Calculated properties

Within SevenNet-l3i5 (machine-learned potential), Sc2GeSiO7 in #8 (remark: without LO-TO splitting) is found to have a highest zone-center phonon frequency of 1037 cm⁻¹.